Simulation summary

Ag1 S1 Se1 Y1 (space group No. 35), +2.25% uniaxial strain along [010] | r2SCAN+D3(BJ)-ATM | energy relative to the unstrained structure: 3.220 meV atom⁻¹ | uniaxial stress (tension positive): 1.988 GPa
Cd1 Mg1 Se3 Zn1 (space group No. 160), on the lattice of MgCdZnS3 | r2SCAN (remark: without LO-TO splitting) | maximum zone-center phonon frequency (no LO-TO splitting): 363 cm^-1
InGa2BP4 (space group Pm), on the lattice of InGa2BAs4 | PBEsol | calculated band-gap energy: 0.25 eV
As1 Ga1 In3 P3 (space group No. 8) | HISS | calculated smallest valence-to-conduction band gap at the same k-point: 1.591 eV
Ag1 O2 Pd1 (space group No. 47), +2% biaxial strain in the (001) plane | LAK | calculated band-gap energy: 0.00 eV
Ru3CuAl2 (space group P3m1) | AM05 | calculated band-gap energy: 0.00 eV
La2PdIrAl4 (space group Amm2) | PBEsol | bulk modulus: 80 GPa
Cs1 N4 Rb1 V2 (space group No. 216) | SCAN (remark: doubtful: the cell and its end members may not have kept one structure) | enthalpy of mixing ΔH_mix from the Fd-3m end members RbVN2 and CsVN2: -2.250 meV atom⁻¹